Calculated properties

Compound	Symmetry	Case	Theory	Remark	Result
amorphous Ga-Zn oxide (Ga:Zn = 1:1)	-	O atom (bonded to 1 Ga and 2 Zn; 2.67 Å from the defect) at an O vacancy holding one H (charge -1; as H on metal; the missing O was bonded to 1 Ga and 2 Zn; nearest metals Zn at 1.5 Å, Zn at 2.1 Å, Ga at 2.7 Å, Ga at 2.9 Å and Ga at 3.4 Å)	DFT-r2SCAN	such values missed their lab check; a learned potential made the glass; metals trap two of the electrons	quadrupole coupling C_Q of ¹⁷O 4.95 MHz; field-gradient asymmetry η 0.33
M-phase (P21/c) Hf0.5Zr0.5O2 (001) film with 6 layers of metal ions and vacuum on both sides	-	Hf and Zr in alternate planes, 2×1 cell, bare, doped with 1 Ce for Hf per 53 Å² cell, dopants in the second cation layer at the face with the lower vacuum level before doping	LDA on r2SCAN+rVV10 geometries	not checked against measurements	solution energy (taking up fluorite CeO2 and giving off monoclinic HfO2) 0.605 eV per Ce; change on doping in the vacuum-level step (face with the higher vacuum level before doping minus face with the lower vacuum level before doping) 0.00 eV
cubic diamond (C)	-	pair made of a substitutional Al atom and interstitial H, net spin 1 μB at charge -1 and 0 μB at charge -2	DFT-r2SCAN	the pair isn't bound at some charges; such energies were too low in their lab check	vertical photoionization energy (electron release from charge -2) 0.22 eV; vertical emission energy if radiative (hole capture at charge -2) 4.14 eV
CoAl	Pm-3m, cubic	in compression along [100], other stresses relaxed	DFT-r2SCAN	run without spin, though a magnetic state lies lower at the highest stress; past the first instability in r2SCAN	transverse strain (along [010], at 8% compressive strain) 2.2 %; transverse strain (along [010], at 10% compressive strain) 2.9 %; transverse strain (along [010], at 12% compressive strain) 3.5 %; transverse strain (along [010], at 14% compressive strain) 4.2 %; transverse strain (along [010], at 16% compressive strain) 5.0 %; transverse strain (along [010], at 18% compressive strain) 5.8 %
Ge at the coincidence interface of Rh(111) with Ti-terminated TiN(111)	-	one solute atom per 1.00 nm², matched at 16:13 surface cells, rotated by 13.9°, TiN strained by -0.4% and -0.4%	DFT-r2SCAN	not checked against measurements; an idealized interface, with no sites tried inside the TiN; the conductor would break within itself first	free-surface segregation energy from a substitutional site in bulk Rh (negative if bound) (solute on the Rh fracture surface) -0.99 eV
Ru	P63/mmc, hexagonal	Cu on one Ru site paired with Cl displaced from the center of a second, vacant Ru site, 96-site supercell, 3.68 Å apart, on lattice sites 4.27 Å apart, sharing 3 host neighbours, Cl beside 3 Ru	DFT-r2SCAN	-	change in the relaxation volume on pairing 0.3 Å³; largest displacement of a host atom 0.08 Å; Bader charge of Cu 0.06 e; shortest Cu-Ru distance 2.65 Å; displacement of Cu off the lattice site 0.00 Å; Bader charge of Cl -0.46 e
CHOH adsorbed on the Mo(321) surface precovered with 1.2 × 10^14 C6H6/cm²	-	1.67 nm² cell	optB88-vdW//rev-vdW-DF2	the same calculation in rev-vdW-DF2 missed its lab check on clean surfaces	formation energy (against CH4(g), H2O(g) and H2(g)) 0.93 eV
B/Rh(100) adlayer system with atomic B	-	1.16 nm² cell	rev-vdW-DF2	the surface itself rearranges; the thin slab's top layer has slid	work function (13.8 per nm²) 5.65 eV; mean Bader charge per adsorbate (13.8 per nm²) 0.18 e
anatase TiO2(001), initially without adsorbates, modified by swapping 7.0 O per square nanometre for 2 F apiece	-	1.28 nm² cell	r2SCAN+rVV10	the starting surface has a lower form	mean Bader charge before the modification (surface Ti bonded to 1 F of the added atoms) 2.37 e; mean Bader charge after the modification (surface Ti bonded to 1 F of the added atoms) 2.37 e; mean length of the intact back bonds to O before the modification (surface Ti bonded to 1 F of the added atoms) 1.949 Å; mean length of the intact back bonds to O after the modification (surface Ti bonded to 1 F of the added atoms) 1.920 Å
near-interfacial V_O defect with one N atom added, a-HfO2 on a-InGa3Zn2O8	-	0.2 Å into the amorphous HfO2 from interface 1	TASK	one site in one model; the glass itself may hold the carrier; includes a wider rearrangement of the stack; the same calculation in HSE06 missed its lab check	transition level above valence band of amorphous InGa3Zn2O8 (+4/+3) 0.72 eV
a free-standing (001) film of 6 cation layers cut from polar orthorhombic (Pca21) Hf0.5Zr0.5O2	-	polar axis c, Hf and Zr in alternate planes, 1×2 cell, with 2 × (OH⁻ added on the positive face and H⁺ added on the negative face), doped with 1 Zn for Hf and 1 O vacancy per 53 Å² cell, dopants in the middle layers	r2SCAN on r2SCAN+rVV10 geometries	not checked against measurements; the doped film is only metastable; includes a rearrangement of a face; sensitive to the arrangement of H; its sign can depend on which middle layer the dopants took	change on doping in the vacuum-level step (polarization's positive face minus polarization's negative face) -0.33 eV
adsorbate-free α-quartz SiO2(0001) slab capped by siloxane linkages	-	reaction GaMe3 → GaMe2* + Me* (dissociative adsorption), 1.44 nm² cell	HSE06-D3(BJ)//r2SCAN+rVV10 with a ωB97M-V cluster correction	not checked against measurements; another bond may react more easily; may be largely strain	reaction energy (from the separated reactants to the product) 2.19 eV
Pd adatom/4H-SiC(0001):H (one H on each outermost Si)	-	including any reaction with the surface	DFT-PBEsol	the same calculation in r2SCAN+rVV10 missed its lab check; it reacts with the surface, and a lower structure may well be missing	binding energy against the free atom (positive if bound) 3.04 eV
vapor-phase conversion of RhH(CO)4 to Rh(CH3C(O)O)(CO)4 by protonolysis with CH3C(O)OH (byproduct H2)	-	-	PBE0-D3(BJ)//ωB97X-D3(BJ)	the same calculation in ωB97M-V missed its lab check on transition metals' reaction enthalpies	reaction enthalpy at 298 K 61.7 kJ/mol
OH/H2O-terminated GaN(0001) (3:1, one ligand on every top Ga) after HF adsorption at 5.7 nm⁻²	-	removal of one surface atom as GaF3(g), 1.05 nm² cell	rev-vdW-DF2//r2SCAN+rVV10	not checked against measurements; a rebuilt layer, which a real surface needn't reach; an upper bound; the polar slab has an unscreened field; the starting surface has a lower form	removal energy (at the easiest site found, with any ligands taken from the surface) 2.84 eV
Pca2₁ Hf0.5Zr0.5O2 with 6.25% Ba on cation sites, compensated by vacancies on 3.12% of O sites	-	(111) film at 0% biaxial strain, one quasi-random Hf15Zr15Ba2O62 cell	DFT-PBEsol	not checked against measurements	lattice constant a 5.286 Å; lattice constant b 5.033 Å; lattice constant c 5.113 Å